Calculated properties

the aqueous cleavage of the In-O bond of In(OH)2(H2O)-OZn(OH)(H2O)2 (a cluster model of an oxide of In, Ga, Zn or Sn, such as IGZO or ITO) by HF with H3O⁺ (3 further explicit waters, etchant at 1 mol/L, its parts already together, a path on which the metal first binds the new group) was studied in ωB97M-V/SMD//B3LYP-D4 (remark: this method missed its lab check; the metal has fewer neighbors than in many solids, so may react far more easily than its film; the metal may hold too few waters; ωB97M-V's barriers on metals are below measured ones; forms with a further bridge, which can be much lower, were left out), where its Gibbs free energy barrier at 25 °C (largest rise from the reactants or any preceding minimum) equals 44.4 kJ/mol and its common logarithm of the transition-state theory (TST) rate per bond per second with 1 molar pre-associated etchant at 25 °C equals 5.0.

Within ωB97M-V/SMD//B3LYP-D4, the aqueous reaction with reactants HF and SiF<sub>3</sub>(NH<sub>2</sub>) and products SiF<sub>4</sub> and NH<sub>3</sub> (undissociated molecules at 1 mol/L in pure water, no explicit solvent) (remark: checked against only a few measurements; the continuum hydrates HF too weakly) is found to have a Gibbs free energy change for the reaction at 25 °C of -42.9 kJ/mol and an electronic energy change of the reaction of -44.8 kJ/mol.

Within ωB97M-V/C-PCM//B3LYP-D4, the aqueous cleavage of the Si-H bond of Si-H on the dimer of a nine-atom cage cut from Si(100) and capped with H (a cluster model of silicon) by water (3 further explicit waters, in pure water, associative path) (remark: this method missed its lab check; in ωB97M-V/SMD it lies below a neighboring minimum, so is no barrier from that side) is found to have a Gibbs free energy of the first transition state (Si-O bond formation and 2 H transfers) relative to the separated reactants at 25 °C of 127.3 kJ/mol.

An O atom (bonded to 1 In, 1 Ga and 2 Zn at 1.86 to 2.20 Å) in low-density amorphous structure of InGaZnO<sub>4</sub> at 5.53 grams per cubic centimetre (defect-free, quenched sample 2) was studied in r²SCAN (remark: such values missed their lab check; a learned potential made the glass), where its C_Q(¹⁷O) equals 3.80 MHz and its EFG asymmetry parameter η equals 0.67.

Within DD-RSH-CAM, Ti on B's site in BN in F-43m (remark: less sure for a partly filled d or f shell; this method missed its lab check) is found to have a (+/0) charge transition level above the VBM of 3.61 eV, a (+/0) charge transition level below the CBM of 2.93 eV, a (0/−) charge transition level above the VBM of 5.85 eV and a (0/−) charge transition level below the CBM of 0.69 eV.

Within harmonic transition-state theory on rev-vdW-DF2, the reaction NH3* + Cl* → NH2* + HCl* on Mo(111) (remark: this method missed its lab check on barriers; freeing the products takes more than this barrier; a reactant or product has no intact minimum) is found to have a 200 °C forward rate constant per site at unit coverages, log10(k/s⁻¹) of -5.0, a 300 °C forward rate constant per site at unit coverages, log10(k/s⁻¹) of -1.9 and a 400 °C forward rate constant per site at unit coverages, log10(k/s⁻¹) of 0.2.

Within PBE0-D3(BJ)//ωB97X-D3(BJ), the reaction VO(NH<sub>2</sub>)<sub>3</sub>(g) + e⁻ → V(NH<sub>2</sub>)<sub>3</sub>⁺(g) + O(g) + 2e⁻ (remark: not checked against measurements) is found to have a thermochemical threshold at 0 K of 12.89 eV.

Within ωB97M-V//ωB97X-D3(BJ), the gas-phase dissociation Rh(Me-amd)2⁺ → Rh(Me-amd)⁺ + Me-amd (Me-amd: N,N'-dimethylacetamidinato) (remark: not checked against measurements; a ground state's spin is unsure; spin-contaminated) is found to have an energy of dissociation at 0 K of 3.69 eV.